Crystal, Symmetry, Case, Method, Remark, Result, expt.
theta-Al2O3(100) surface, C2/m, thickness t = 5.8 Å, PBE, -, IP 7.0 eV, -
hexagonal NbSi2(0001) surface, -, thickness t = 6.6 Å, PBE, doubtful: it includes the strain energy of another functional's geometry, surface energy σ 2.2 J m⁻², -
CsRb3H4, Pm-3m, -, PBE+D3, -, low-frequency dielectric constant 10, -
WMoTe4, C2/m, "2D sheet, layer number N = 1", LDA, -, computed lowest direct band-gap energy E_dir 1.110 eV, -
Co3NiH4, Pm-3m, -, PET-OMat-S (machine-learned potential), -, Voigt–Reuss–Hill shear modulus 77.47 GPa; VRH-averaged elastic modulus E 206.6 GPa; max. Γ phonon freq. (computed cell) 717.0 cm⁻¹; alloy formation enthalpy from the Fm-3m parent compounds NiH and CoH 28.02 meV per atom; Hill-averaged Poisson ratio 0.333; longitudinal acoustic velocity (polycrystalline average) 6.294 km s⁻¹, -
tetragonal perovskite SrHfO3(100) surface, -, thickness t = 8.6 Å, HSE06@PBE, -, conduction band minimum below the vacuum level 1.9 eV, -
Hf3S2Se2Te2, C2/m, -, rev-vdW-DF2, -, average layer spacing d_avg 6.561 angstrom, -
Ga4P3As, Amm2, "Ge substituting for Ga (Ge_{Ga}) (next to 2 As and 2 P), 1 out of 16", r2SCAN+D3(BJ)-ATM, -, substitutional energy 1.9 eV, -
Al7Te10, R32, "Si substituting for Al (Si_{Al}) (site 3 of 3), 1 out of 14", r2SCAN, -, net spin magnetic moment per cell 1 Bohr magnetons; maximum local spin moment 0.172 Bohr magnetons, -
Nb5Ge3, I4/mcm, -, PBE, -, lattice parameter a 6.702 angstrom; length of lattice vector c 12.06 angstrom, "a = 10.146, c = 5.136 Å (W5Si3 type)"
WMo3, Cmmm, -, WC, -, computed VBM–CBM gap 0.0 eV, -
W(111) surface, -, thickness t = 10.9 Å, PBE, -, average DOS within approximately ±0.2 eV of the Fermi level 0.488 states/eV per atom, -
SrCaAsI, Pmm2, "neutral Ca monovacancy (V_{Ca}), 32-atom supercell, elemental reference states", PBEsol, doubtful: the cell isn't fully relaxed, formation enthalpy 2.0 eV, -
Cd2ZnTe3(11-20) surface, P3m1, thickness t = 6.9 Å, LDA, -, IP 5.5 eV, -
TaW3S6Te2, P3m1, "As substituting for Te (As_{Te}) (next to 3 Ta), 1 out of 6", PBE+D3(BJ), -, lattice parameter a 3.210 angstrom; length of lattice vector c 25.35 angstrom; mean dopant-site bond length (CN = 3) 2.787 angstrom; per-atom volume change ΔV/V0 -1.066 %, -
calcite-type GaBO3, R-3c, "Mg substituting for Ga (Mg_{Ga}), 1 out of 8", PBEsol, doubtful, net spin magnetic moment per cell 0.980 Bohr magnetons, -